Calculated properties

Calculations on CaRu2GeAs (#107) ((100) plane strained biaxially by +1%) with PET-OMat-S (machine-learned potential) yield a volume per atom of 18.7 Å^3/atom.
Calculations on VHg2 (#139) with r2SCAN (remark: doubtful: it relaxed to a cell whose proportions differ from the given one's by over 8%) yield a volume per atom of 19.7 Å^3/atom.
With PBEsol, we obtain for ordered Ga0.6Al0.4N (#119) (remark: without LO-TO splitting) an ω_max(Γ) of 776 cm^-1.
Calculations on ordered Zr1.5Ti1.5C2 (#5) with r2SCAN yield a DOS within ~0.2 eV of E_F of 0.594 states/eV per atom.
Calculations on CaGe3S4 (Pm) (-1.2% biaxial strain in the (010) plane) with BEEF-vdW yield a strain-induced change in total energy of 1.588 meV/atom and a mean in-plane stress σ_∥ (positive = tensile) of -0.812 GPa.
With PBEsol, we obtain for Ru (Pm-3n) (remark: without LO-TO splitting) an ω_max(Γ) of 333 cm^-1.
With PBEsol, we obtain for PbZn3TeSeS2 (#6) a longitudinal wave speed c_L in a polycrystal of 3.438 km/s, a polycrystalline shear wave velocity of 1.565 km/s and a Debye temperature Θ_D from the average sound velocity of 180.8 K.
Calculations on ordered Bi2AsSe1.5S0.5 (#8) with r2SCAN yield a harmonic mean of the directional hole effective masses of 0.296 m₀, an ω_max(Γ) of the simulation cell of 282.3 cm^-1 and a mixing energy relative to Bi2AsS2 and Bi2AsSe2 in the C2/m structure of 0.667 meV/atom.
With BLYP, we obtain for BaSr2Zn (P4/mmm) a formation energy of -0.16 eV per atom.
With LDA, we obtain for NbRuZn (P63/mmc) a DOS within ~0.2 eV of E_F of 1.242 states/eV per atom.
Calculations on TiCoIrAl (#47) with HSE06 yield a calculated energy band gap of 0.00 eV.
With PBEsol, we obtain for Sr3ZnN2O (P4/mmm) a volume per atom of 18.1 Å^3/atom.
Calculations on Zn3Pt6CoNi2 (C2/m) (on the lattice of Mg3Pt6CoNi2) with LDA yield a magnetization M of 0.31 μ_B/atom.
With PET-OMAD-S (machine-learned potential), we obtain for Zr6AlGa2C3 (C2/m) a polycrystalline shear wave velocity of 3.470 km/s and a Debye temperature Θ_D from the average sound velocity of 448.8 K.
With r²SCAN-L, we obtain for delta-Pd2Al3 a DOS within ~0.2 eV of E_F of 0.232 states/eV per atom.
Calculations on ordered Cd0.75Zn0.25S0.75Te0.25 (#156) ((0001) plane strained biaxially by -3%) with PBEsol yield a volume per atom of 24.5 Å^3/atom.